crystal; symmetry; case; theory; result
Mn2ZrGe2; I4/mmm; -; PBEsol+DMFT; "largest screened d-shell local moment in the paramagnetic phase 2.423 Bohr magnetons; largest unscreened (instantaneous) d-shell local moment 2.912 Bohr magnetons"
Heusler FeCo2Ge; -; Ga(Fe) defect, 1 in 8; r2SCAN+rVV10; substitution energy 0.43 eV